Calculated properties

Formula	Symmetry	System	Method	Remark	Formation energy [eV per atom]	lab value
Ta2Ru	P4/mmm	-	r2SCAN+D3(BJ)	-	-0.31	-
PtNb2Te6	C2/m	sheet, 1 layer	r2SCAN+rVV10	-	-0.37	-
Pb$_{6}$Se$_{2}$SBr$_{6}$	C2/m	-	MACE-MPA-0 (machine-learned potential)	doubtful: it includes the strain energy of another functional's geometry	-0.85	-
NbPo$_{2}$H	R3m	-	r2SCAN+D3(BJ)	-	-0.33	-
magnesium metavanadate	C2/m	-	HSE06	doubtful: it includes the strain energy of another functional's geometry	-2.56	formation enthalpy -2202 kJ/mol (298 K)
TaTi3Si4	Cmc21	-	HSE06	-	-0.76	-
Ba$_{2}$CdBi$_{2}$	Cmc2$_{1}$	-	GGA-PBEsol	-	-0.79	-
Hf$_{3}$RhAu$_{2}$Al$_{3}$	P$\bar{6}$2m	-	vdW-DF-cx	doubtful: it includes the strain energy of another functional's geometry	-0.70	-
Zr$_{4}$AsS$_{5}$	C2/m	-	r²SCAN	-	-1.71	-
La$_{10}$ZnAgPb$_{6}$	P$\bar{3}$1m	-	r²SCAN	-	-0.69	-
alpha-Rb2Te	Pnma	-	PET-OMat-S (machine-learned potential)	-	-1.00	-
Zr$_{3}$Co$_{3}$ZnHg$_{2}$	Amm2	-	GGA-PBEsol	-	-0.26	-
Mg$_{2}$Cd$_{2}$ZnS$_{3}$Se$_{2}$	Cm	-	vdW-DF3-opt1	doubtful: it includes the strain energy of another functional's geometry	-0.98	-
Cu$_{2}$Ag$_{4}$Au$_{2}$Al	Cm	-	LDA	doubtful: it includes the strain energy of another functional's geometry	-0.04	-
Ru$_{2}$ZnAl$_{3}$	P4/mmm	-	optB86b-vdW	doubtful: it includes the strain energy of another functional's geometry	-0.50	-
TaIrCo	P6$_{3}$/mmc	-	HSE06	doubtful: it includes the strain energy of another functional's geometry	-0.35	-